compound & symmetry & case & functional & remark & result & experiment \\
\hline
monoclinic Ga$_2$AlAs$_2$Sb & Cm & - & PET-OMat-S (machine-learned potential) & without LO-TO splitting & top zone-centre optical mode 338 cm⁻¹ & - \\
rhombohedral CdPbSTe & R3m & - & HSE06@PBE & - & calculated min. direct gap 1.351 eV & - \\
Ga4Al3InO12 & R3 & - & LDA & doubtful: it includes the strain energy of another functional's geometry & formation energy -2.6 eV atom⁻¹ & - \\
cubic cobalt nickel silicide Co$_3$NiSi$_8$ & Pm-3m & neutral Ni$_{Si}$ center, relative to the pure elements, supercell of 24 atoms & SCAN & doubtful: it includes the strain energy of another functional's geometry & formation energy 1.2 eV & - \\
akimotoite (MgSiO$_3$) & R-3 & - & PBEsol & - & formation energy -2.9 eV atom⁻¹ & formation enthalpy -1486.6 kJ/mol (ilmenite, 298 K) \\
A-type La$_2$O$_3$ & - & neutral Cu$_{i}$ center, +2% biaxial strain in the (0001) plane, 30-atom supercell & PBE & - & greatest distance moved by any host atom 0.314 Å & - \\
rhombohedral indium gallium oxide InGaO$_3$ & R3c & Ge$_{Ga}$ center, site fraction 1/8 & r2SCAN & - & a-axis lattice constant 5.283 Å; lattice constant c 13.84 Å; mean dopant–neighbour distance over the 6 closest atoms 1.945 Å; volumetric strain based on volume per atom 0.848 % & - \\
Ca2Sc2CP2 & P-6m2 & - & PBEsol & - & electronic DOS in a window of about ±0.4 eV centered on the Fermi energy 0.253 states/eV per atom & - \\
rhombohedral potassium gold antimonide K$_5$AuSb$_2$ & R-3m & - & PBE & - & bulk modulus B$_0$ 17 GPa & - \\
TaC & - & (110) film, about 9 Å thick, with Zr for the outermost Ta & PBEsol & - & ⟨d$_{NN}$⟩ 2.184 Å; vertical distance between the top and bottom atoms 7.840 Å; shortest interatomic distance between a substituted site and the remainder of the film 2.194 Å & - \\
hexagonal calcium copper phosphide CaCuP & P6$_3$/mmc & Pb$_{Cu}$ center, site fraction 1/8 & optB88-vdW & doubtful & electronic DOS in a window of about ±0.4 eV centered on the Fermi energy 0.202 states/eV per atom & - \\
Mg2SiGeO6 & R3 & - & r²SCAN+rVV10 & - & conduction-band effective mass 0.41 m_0 & - \\
orthorhombic intermetallic Ru$_{11}$Rh & Amm2 & neutral H$_{i}$ center, 36-atom host supercell, Ru-rich regime & r²SCAN+D3(BJ)-ATM & doubtful: it includes the strain energy of another functional's geometry & formation energy 0.2 eV & - \\
triclinic TeSe$_2$ & P1 & - & LDA & doubtful: the gap is so narrow that the bands may be crossed or inverted & calculated E$_g$ 0.1 eV & - \\
orthorhombic GaAl$_2$P$_2$N(100) surface & Imm2 & 9.0 Å slab & r2SCAN & - & CBM depth below vacuum 4.2 eV & - \\
orthorhombic ordered Ge$_{0.5}$Si$_{0.5}$O$_2$(010) surface & Cmmm & 15.3 Å slab & PBE & - & CBM depth below vacuum 5.9 eV & - \\